First-principles data

We ran r2SCAN on Y2TeO6 (P21/c) (at 300 K) and found that its lattice heat conductivity is 4.3 W m⁻¹ K⁻¹, its lattice thermal conductivity κ_pure of isotopically pure material is 4.3 W m⁻¹ K⁻¹, its polycrystalline lattice thermal conductivity (100 nm grain size) is 3.0 W m⁻¹ K⁻¹, its lattice contribution to the thermal diffusivity is 1.9 mm²/s, its volumetric specific heat at constant volume is 2.25 MJ/(m³ K) and its heat-capacity-weighted anharmonic linewidth (% of frequency) is 2.2.

We ran r2SCAN on BeS (#136) (temp. 300 K) and found that its κ_ph ∥ a is 54 W m⁻¹ K⁻¹, its phonon thermal conductivity along b is 54 W m⁻¹ K⁻¹ and its lattice thermal conductivity along [001] is 94 W m⁻¹ K⁻¹.

When KNaNdTaO5 (#129) (temp. 300 K) is calculated with r2SCAN, the lattice heat conductivity is 2.8 W m⁻¹ K⁻¹, the lattice thermal conductivity κ_pure of isotopically pure material is 2.8 W m⁻¹ K⁻¹, the polycrystalline lattice thermal conductivity (100 nm grain size) is 2.1 W m⁻¹ K⁻¹, the lattice contribution to the thermal diffusivity is 1.2 mm²/s, the volumetric specific heat at constant volume is 2.22 MJ/(m³ K) and the heat-capacity-weighted anharmonic linewidth (% of frequency) is 3.9.

We ran r2SCAN+U on CuMn(PO4)2 (#11) (temp. 600 K) and found that its κ_ph ∥ a is 0.93 W m⁻¹ K⁻¹, its phonon thermal conductivity along b is 2.4 W m⁻¹ K⁻¹ and its lattice thermal conductivity along [001] is 2.0 W m⁻¹ K⁻¹.

We ran r2SCAN on ZnSc2GeO6 (R3) (at 300 K) and found that its lattice heat conductivity is 5.8 W m⁻¹ K⁻¹, its lattice thermal conductivity κ_pure of isotopically pure material is 5.8 W m⁻¹ K⁻¹, its polycrystalline lattice thermal conductivity (100 nm grain size) is 3.8 W m⁻¹ K⁻¹, its lattice contribution to the thermal diffusivity is 2.0 mm²/s, its volumetric specific heat at constant volume is 2.90 MJ/(m³ K) and its heat-capacity-weighted anharmonic linewidth (% of frequency) is 2.3.

We ran r2SCAN on Y2CrO6 (#15) (temp. 300 K) and found that its κ_ph ∥ a is 1.4 W m⁻¹ K⁻¹, its phonon thermal conductivity along b is 2.0 W m⁻¹ K⁻¹ and its lattice thermal conductivity along [001] is 1.9 W m⁻¹ K⁻¹.

We ran r2SCAN on AuAsO3 (C2/m) (at 300 K) and found that its κ_ph ∥ a is 17 W m⁻¹ K⁻¹, its phonon thermal conductivity along b is 14 W m⁻¹ K⁻¹ and its lattice thermal conductivity along [001] is 21 W m⁻¹ K⁻¹.

When Y4TeSe5 (#12) (temp. 600 K) is calculated with r2SCAN+rVV10, the lattice heat conductivity is 1.5 W m⁻¹ K⁻¹, the lattice thermal conductivity κ_pure of isotopically pure material is 1.5 W m⁻¹ K⁻¹, the polycrystalline lattice thermal conductivity (100 nm grain size) is 1.3 W m⁻¹ K⁻¹, the lattice contribution to the thermal diffusivity is 1.1 mm²/s, the volumetric specific heat at constant volume is 1.37 MJ/(m³ K) and the heat-capacity-weighted anharmonic linewidth (% of frequency) is 3.3.

When Sb3O4F (#14) (temp. 600 K) is calculated with r2SCAN, the κ_ph ∥ a is 0.94 W m⁻¹ K⁻¹, the phonon thermal conductivity along b is 0.77 W m⁻¹ K⁻¹ and the lattice thermal conductivity along [001] is 0.94 W m⁻¹ K⁻¹.

We ran r2SCAN+rVV10 on LiTl2CuSe4 (#82) (temp. 300 K) and found that its lattice heat conductivity is 2.8 W m⁻¹ K⁻¹, its lattice thermal conductivity κ_pure of isotopically pure material is 2.8 W m⁻¹ K⁻¹, its polycrystalline lattice thermal conductivity (100 nm grain size) is 1.4 W m⁻¹ K⁻¹, its lattice contribution to the thermal diffusivity is 1.9 mm²/s, its volumetric specific heat at constant volume is 1.51 MJ/(m³ K) and its heat-capacity-weighted anharmonic linewidth (% of frequency) is 2.5.

We ran r2SCAN on KGaPH (P3m1) (at 600 K) and found that its lattice heat conductivity is 2.2 W m⁻¹ K⁻¹, its lattice thermal conductivity κ_pure of isotopically pure material is 2.2 W m⁻¹ K⁻¹, its polycrystalline lattice thermal conductivity (100 nm grain size) is 1.9 W m⁻¹ K⁻¹, its lattice contribution to the thermal diffusivity is 1.2 mm²/s, its volumetric specific heat at constant volume is 1.85 MJ/(m³ K) and its heat-capacity-weighted anharmonic linewidth (% of frequency) is 5.8.

We ran r2SCAN+U on MgVO3 (#63) (temp. 300 K) and found that its κ_ph ∥ a is 14 W m⁻¹ K⁻¹, its phonon thermal conductivity along b is 9.8 W m⁻¹ K⁻¹ and its lattice thermal conductivity along [001] is 14 W m⁻¹ K⁻¹.